First-principles data

Compound, Method, Remark, Result
"Si/Si0.90625Sn0.09375, pseudomorphic on Si0.6875Ge0.3125(001)", HSE06+SOC, -, conduction band offset of Si0.90625Sn0.09375 with respect to Si 0.171 eV; calculated bandgap of Si 0.918 eV; calculated bandgap of Si0.90625Sn0.09375 0.850 eV
cubic V3Ge(100) grown on orthorhombic Ag3Sn(001), r²SCAN+rVV10, -, interfacial work of separation 2.52 J/m^2; minimum distance across the interface d_min 2.62 Å; work function of V3Ge minus that of Ag3Sn -0.746 eV
orthorhombic NbB(001) grown on cubic Au(111), r²SCAN+rVV10, -, interfacial work of separation 2.90 J/m^2; minimum distance across the interface d_min 2.20 Å; work function of NbB minus that of Au -1.69 eV
"orthorhombic La2TiO5(100) grown on cubic Si(100), coincidence cell 2", r²SCAN+rVV10, -, minimum distance across the interface d_min 1.67 Å; interface dipole potential step ΔV -2.49 eV
rhombohedral Sb(0001) grown on cubic Mg2Ge(111), r²SCAN+rVV10, this method failed a lab check: work of separation, interfacial work of separation 0.703 J/m^2
HfO2(010) (Pbca) on cubic ZnS(110), r²SCAN+rVV10 with HSE06 band edges, -, valence band offset of HfO2 with respect to ZnS -2.26 eV; conduction band offset of HfO2 with respect to ZnS 0.348 eV
"AlN/In0.0625Al0.9375N, pseudomorphic on GaN(0001)", HSE06+SOC, -, conduction band offset of In0.0625Al0.9375N with respect to AlN -0.404 eV; calculated bandgap of AlN 5.08 eV; calculated bandgap of In0.0625Al0.9375N 4.72 eV
P-1 HfZrO4(001) [baddeleyite (001)] on P-31m CaSb2O6(10-12), r²SCAN+rVV10, -, interfacial work of separation 1.75 J/m^2; minimum distance across the interface d_min 1.91 Å; interface dipole potential step ΔV 0.383 eV
"β-Al1.25In0.25Ga0.5O3/β-Al1.5In0.5O3, pseudomorphic on β-Ga2O3(001)", a dielectric-dependent hybrid+SOC, -, conduction band offset of β-Al1.5In0.5O3 with respect to β-Al1.25In0.25Ga0.5O3 0.194 eV; calculated bandgap of β-Al1.25In0.25Ga0.5O3 5.92 eV; calculated bandgap of β-Al1.5In0.5O3 6.11 eV
"P-6m2 MoC(10-10) on C2/c MgGeO3(110), fit 2", r²SCAN+rVV10, this method failed a lab check: work of separation, interfacial work of separation 0.782 J/m^2
film of hexagonal Ti(0001) on trigonal Mg4Nb2O9(0001), r²SCAN+rVV10 with HSE06 band edges, this method failed a lab check: a barrier's change between two metals on one substrate, n-type Schottky barrier height 0.402 eV; p-type Schottky barrier height 4.84 eV
cubic Nb3Ge(110) grown on cubic Sr3SnO(110), r²SCAN+rVV10, -, interfacial work of separation 1.75 J/m^2; minimum distance across the interface d_min 2.08 Å; work function of Nb3Ge minus that of Sr3SnO 1.84 eV